DFT results

Ru3RhAl4 [P4/mmm], Zn substituting for Al (next to 4 Rh and 4 Ru), 1 in 16 | r2SCAN+SOC | energy of substitution: 1.63 eV
hexagonal Ga₂S₃, Sb dopant on a S site (site 1 of 3), 1-in-18 replacement | r2SCAN | energy of substitution: 2.40 eV
La₆SbTe₃S₂ [C2/m], Se dopant on a S site, 1-in-6 replacement | PBEsol | energy of substitution: 0.35 eV
Ga₂S₂Te [I4₁md], Ta dopant on a Ga site, 1-in-16 replacement | HSE06 | energy of substitution: 1.77 eV
VSn2PtSe8 [P2/m], N substituting for Se (next to 1 Pt and 2 Sn), 1 in 16 | r2SCAN+D3(BJ) | energy of substitution: 2.80 eV
Pb8Se5Te3 [C2/m], As substituting for Te (site 1 of 2), 1 in 9 | PET-MAD-S 1.6 (machine-learned potential) | energy of substitution: 0.76 eV
NaCsSe [P4/nmm], Cd dopant on a Na site, 1-in-8 replacement | r2SCAN | energy of substitution: 2.11 eV
LaCoAl [Pbcm], Pd substituting for Co, 1 in 8 | MACE-MPA-0 (machine-learned potential) | energy of substitution: -1.18 eV
tetradymite-type Bi₂Se₂Te, Ge dopant on a Te site, 1-in-7 replacement | r2SCAN+D3(BJ)+SOC (remark: doubtful: it includes the strain energy of another functional's geometry) | energy of substitution: 2.43 eV
IrNb [Pmma], Ta dopant on a Nb site (site 1 of 2), 1-in-12 replacement | HSE06 | energy of substitution: -0.16 eV
kesterite-type ZnCu₂GeTe₄, Re dopant on a Cu site (site 2 of 2), 1-in-8 replacement | MACE-MPA-0 (machine-learned potential) | energy of substitution: 2.65 eV
CsBC₄N₄ [C2/c], Ge dopant on a B site, 1-in-4 replacement | PET-OMat-S (machine-learned potential) | energy of substitution: 3.32 eV
Nb₄TaZrN₆ [P3m1], Sb dopant on a Nb site (site 4 of 4), 1-in-16 replacement | PBEsol | energy of substitution: 6.28 eV
BiSn₂Cu₃ [P6₃/mmc], Ge dopant on a Sn site, 1-in-12 replacement | HSE06 | energy of substitution: 0.48 eV
6H-BaRuO3 [P63/mmc], Se substituting for O (site 2 of 2), 1 in 18 | optB86b-vdW (remark: doubtful: it includes the strain energy of another functional's geometry) | energy of substitution: 4.33 eV
FeUC₂ [P4/nmm], Zr dopant on a U site, 1-in-8 replacement | PBEsol | energy of substitution: -1.00 eV
Al₅Rh₂ [P6₃/mmc], Sn dopant on an Al site (next to 8 Al and 4 Rh), 1-in-20 replacement | r2SCAN | energy of substitution: 1.49 eV
Ni₃PdPt₂Fe₂ [P4mm], Zn dopant on a Ni site (next to 4 Fe, 6 Ni and 2 Pd), 1-in-12 replacement | r2SCAN+rVV10 (remark: doubtful: it includes the strain energy of another functional's geometry) | energy of substitution: -0.11 eV
PoSbI [C2/m], Se dopant on an I site, 1-in-12 replacement | PET-MAD-S 1.6+D3(BJ) (machine-learned potential) | energy of substitution: 1.18 eV
YB₄ [P4/mbm], Al dopant on a B site (site 1 of 3), 1-in-32 replacement | PET-MAD-S 1.6 (machine-learned potential) | energy of substitution: 4.76 eV
YMnGe [Pnma], Fe substituting for Mn, 1 in 8 | HSE06 (remark: doubtful: it includes the strain energy of another functional's geometry) | energy of substitution: 0.22 eV
Rh₄MgCa₂As₃ [P4̄m2], Si dopant on an As site (4-fold site), 1-in-12 replacement | PBEsol | energy of substitution: -0.21 eV
Pt₄S₄Se₃Te [Pm], Bi dopant on a S site (site 3 of 4), 1-in-8 replacement | PET-OMat-S (machine-learned potential) (remark: doubtful: it includes the strain energy of another functional's geometry) | energy of substitution: 0.44 eV
Al₈Ag₃Y₃ [C2/m], Zn dopant on an Al site (5-fold site), 1-in-16 replacement | PBEsol | energy of substitution: -0.15 eV